Calculated properties

the gas-phase reaction Rh(allyl)(chd) + NH3 → Rh(NH2)(chd) + propene, chd: 1,3-cyclohexadiene | PBE0-D3(BJ) (remark: not checked against measurements) | molar enthalpy of reaction, Δ_rH_m, at 298 K: 78.8 kJ mol⁻¹ | reaction entropy ΔSr (298 K, 1 bar): 40 J/(mol K)
InGaZnO4 (P2/m), Zn on Ga's site next to a vacancy of O, Ga and Zn ordered in rows, charge -1, on the O site with 2 Ga at 1.88 to 2.15 Å and 2 Zn at 1.97 Å, atom: Zn with 4 O at 2.04 to 2.21 Å, part of the defect | DFT (r2SCAN) | ground-state q_Bader(Zn): 1.05 e | Bader charge difference Δq of Zn (defective minus pristine crystal): -0.28 e